Computed values

formula; case; theory; remark; result
InGaZnO₄ with an amorphous structure; "O atom (bonded to 2 In and 2 Zn; 3.85 Å from the defect) at an O vacancy holding one H (charge -1; as H on metal; the missing O was bonded to 1 In, 1 Ga and 1 Zn; nearest metals Zn at 1.7 Å, In at 1.9 Å, Ga at 2.3 Å, Ga at 2.6 Å and Ga at 3.1 Å)"; r2SCAN meta-GGA; "such values missed their lab check; a learned potential made the glass; it may ionize in a larger cell; metals trap two of the electrons, and in HSE06 such forms are almost never as stable as charge +1"; "¹⁷O C_Q -1.71 MHz; EFG tensor asymmetry 0.66"
In-Ga-Zn oxide (amorphous, 1:4:1 metal atomic ratio); "O atom (bonded to 1 In and 2 Ga; 2.78 Å from the defect) at an O vacancy (charge 0; the missing O was bonded to 1 In and 2 Ga; nearest metals Ga at 1.3 Å, In at 1.9 Å, Ga at 2.0 Å, Zn at 3.3 Å and Ga at 3.4 Å)"; r2SCAN meta-GGA; "such values missed their lab check; a learned potential made the glass; the sign means little, as η is near 1"; "¹⁷O C_Q -3.57 MHz; EFG tensor asymmetry 1"
In-Ga-Zn oxide (amorphous, 1:3:6 metal atomic ratio); "O atom (neighbours Ga at 1.92 Å (which has 4 O), Ga at 2.00 Å (4 O), Zn at 2.06 Å (4 O), Zn at 2.26 Å (4 O); 2.39 Å from the defect) at an O vacancy (charge +2; the missing O was bonded to 1 Ga and 3 Zn; nearest metals Ga at 2.0 Å, Zn at 2.1 Å, Zn at 2.7 Å, Zn at 2.8 Å and Ga at 3.4 Å)"; r2SCAN meta-GGA; "such values missed their lab check; a learned potential made the glass; the sign means little, as η is near 1"; "¹⁷O C_Q 2.40 MHz; EFG tensor asymmetry 0.98"
amorphous Ga-Zn mixed oxide with a molar Ga-to-Zn ratio of 1:5; "O atom (bonded to 2 Ga and 1 Zn; 3.62 Å from the defect) at interstitial H (charge -1; as H on metal; nearest metals Zn at 1.6 Å, Zn at 1.7 Å, Zn at 3.1 Å, Zn at 3.5 Å and Ga at 3.5 Å)"; LAK on r2SCAN geometries; "such values missed their lab check; a learned potential made the glass; usually not the lowest form at this charge; includes a lasting rearrangement of the glass"; ¹⁷O C_Q 4.89 MHz
amorphous In-Ga mixed oxide with a molar In-to-Ga ratio of 1:1; "O atom (bonded to 3 In; 3.03 Å from the defect) at an O vacancy holding two H (charge 0; as two H on metals; the missing O was bonded to 2 In and 2 Ga; nearest metals Ga at 2.2 Å, Ga at 2.2 Å, In at 2.3 Å, In at 2.8 Å and In at 3.4 Å)"; r2SCAN meta-GGA; "such values missed their lab check; a learned potential made the glass"; "¹⁷O C_Q 4.84 MHz; EFG tensor asymmetry 0.35"
amorphous In-Zn mixed oxide with a molar In-to-Zn ratio of 1:2; O atom (bonded to 4 In at 2.16 to 2.21 Å), no defects, quench #3; r2SCAN meta-GGA; "such values missed their lab check; a learned potential made the glass; the sign means little, as η is near 1"; "¹⁷O C_Q 1.15 MHz; EFG tensor asymmetry 0.96"
amorphous Ga-Zn mixed oxide with a molar Ga-to-Zn ratio of 2:1; "O atom (bonded to 3 Ga; 3.43 Å from the defect) at an O vacancy holding one H (charge +1; as H on metal; the missing O was bonded to 2 Ga and 2 Zn; nearest metals Zn at 1.9 Å, Ga at 1.9 Å, Zn at 2.4 Å, Ga at 2.4 Å and Zn at 3.4 Å)"; r2SCAN meta-GGA; "such values missed their lab check; a learned potential made the glass"; "¹⁷O C_Q 4.41 MHz; EFG tensor asymmetry 0.36"
amorphous In-Zn mixed oxide with a molar In-to-Zn ratio of 2:1; "O atom (bonded to 2 In and 2 Zn; 2.87 Å from the defect) at interstitial H (charge +1; as a hydroxyl; nearest metals Zn at 2.4 Å, In at 2.8 Å, In at 2.8 Å, In at 2.9 Å and In at 3.2 Å)"; LAK on r2SCAN geometries; "such values missed their lab check; a learned potential made the glass; the sign means little, as η is near 1"; ¹⁷O C_Q -1.65 MHz